SiO2 (amorphous, densified), reaction Si-O + HCl → Si-Cl + H-O of one molecule with one Si-O bond, local geometry of one site selected for a low transition state: Si–O 1.64 Å, Si–O–Si 133°, 4 O nearest neighbours at the attacked Si, 2 Si at the leaving O | transition-state theory on r2SCAN+rVV10 (remark: not checked against measurements; the glass is a bond-switching model; may be several orders of magnitude too high; rough, as the saddle's unstable mode wasn't resolved; a higher saddle may lie on the way; no tunnelling or back reaction) | log10 of the first-order rate constant in s⁻¹ at 25 °C for a molecule adjacent to the bond: 1.7 | log10 of the reaction rate per bond in s⁻¹ at 25 °C, in equilibrium with the gas at 1 bar: -6.3
H diffusing outward at the Ru(10-11) surface, 10 H per cell (15.1 nm⁻²), the most weakly bound one diffusing out from its most stable site within 2.15 Å depth to the most stable surface site while the others stay on the surface, no tunneling | RPBE + harmonic transition-state theory on rescaled rev-vdW-DF2 geometries and vibrations (remark: not checked against measurements; the saddle leads to a state with another adatom moved) | lg(k/s⁻¹) at 200 °C: 7.9 | lg(k/s⁻¹) at 300 °C: 8.8 | lg(k/s⁻¹) at 400 °C: 9.5
inward hopping of P at the Cu (100) facet, 1.7 P atoms/nm², from the most stable surface site to the most stable site 2.15–4.3 Å below the surface | rev-vdW-DF2 + harmonic transition-state theory (remark: not checked against measurements; the saddle leads to a state with a displaced host atom) | lg(k/s⁻¹) at 200 °C: -21.8 | lg(k/s⁻¹) at 300 °C: -15.8 | lg(k/s⁻¹) at 400 °C: -11.6
inward hopping of N atoms at the NiSi(010) surface with Ni/Si termination, cell axes with b < a < c, weakest-bound atom of 5.2 N/nm² adsorbed (3 per cell), the other adatoms kept on the surface, from the most stable surface site into the most stable site within the top 2.15 Å | BEEF-vdW + harmonic transition-state theory on rescaled rev-vdW-DF2 geometries and vibrations (remark: not checked against measurements) | lg(k/s⁻¹) at 200 °C: -12.9 | lg(k/s⁻¹) at 300 °C: -8.3 | lg(k/s⁻¹) at 400 °C: -5.2